Computed values

Q: What does DFT (r2SCAN) give for HfFeC2 [Amm2]?
A: The calculated band gap is 0.0 eV.

Q: What does DFT (r2SCAN) give for half-Heusler TiRhSb?
A: The electron effective mass is 0.72 m_e.